At the DFT-r2SCAN level, trigonal AgMnSe2 in P-3m1, no. 164 shows a free-carrier plasma frequency of 2.87 eV, a root-mean-square Fermi velocity of 4.29 ×10⁵ m/s, a product of resistivity and mean free path of 29.5 ×10⁻¹⁶ Ω m², a lowest Drude plasma frequency of 2.48 eV, a Drude plasma energy (maximum over directions) of 3.53 eV and a ρλ along the most favorable axis of 19.7 ×10⁻¹⁶ Ω m².
According to r2SCAN+rVV10, tetragonal RbSn2Cl5 in I4/mcm, no. 140 has a Rb 4p electron count per atom (filled states) of 6.0, a normalized first moment of the occupied Rb 4p projected density of states about the VBM of -9.19 eV, a Sn 5s electron count per atom (filled states) of 1.9, a normalized first moment of the occupied Sn 5s projected density of states about the VBM of -4.26 eV, a Sn 5p electron count per atom (filled states) of 1.4 and a Cl 3p electron count per atom (filled states) of 5.5.
According to DFT-r2SCAN, rhombohedral Y2Ir3Si in R-3m, no. 166 has a bulk modulus B0 of 188 GPa.
According to r2SCAN+rVV10, triclinic C12H13NO5 in P-1, no. 2 has a mean Bader effective charge QB of C of 0.41 e, a mean Bader effective charge QB of H of 0.18 e, a mean Bader effective charge QB of O of -1.23 e and a mean Bader effective charge QB of N of -1.15 e.